## otherwise H-terminated Si(110), band of the wag of AsH2 bonded to Si (one mode per cell) at the reacting site after the step AsH3(g) → AsH2* + H* (at two bonded surface atoms (bare Si and bare Si)), supercell cross-section 1.3 nm²
r2SCAN+rVV10 results
remark: the product may have lower forms
harmonic frequency: 579 cm⁻¹

## hydroxylated (101) face of α-cristobalite SiO2 with 4.9 OH nm⁻² present as single silanols, band of the symmetric Si-C stretch of CH3 bonded to Si (mixed with the Si-N stretch of N bonded to two C and Si; one mode per cell) at the reacting site after the step O-H* + SiMe2(NMe2)2 → O-SiMe2(NMe2)* + HNMe2, supercell cross-section 1.6 nm²
r2SCAN+rVV10 results
remark: such values missed their lab check in r2SCAN+rVV10; the product may have lower forms; less sure, as it couples to atoms that were held
harmonic frequency: 588 cm⁻¹
harmonic wavenumber with deuterium substituted for hydrogen: 530 cm⁻¹